ThP2N4 in C2 by r²SCAN → electron effective mass 2.00 m_0
MgCd2WO6 in P2_1/c by r²SCAN → electron effective mass 0.99 m_0
La3NSe3 in Pnma by r2SCAN+rVV10 → electron effective mass 0.59 m_0
Lu2SiO5 in P21/c by r²SCAN → electron effective mass 0.49 m_0
TlYSeS in P6_3mc by r2SCAN+rVV10 → electron effective mass 0.63 m_0
ordered Sr0.5Ca1.5NI in P3m1 by r²SCAN → electron effective mass 0.80 m_0
LiTl2PaS4 in P2/m by r2SCAN+rVV10 → electron effective mass 2.30 m_0
monoclinic LiV2(PO4)3 by r2SCAN+U → electron effective mass 13.00 m_0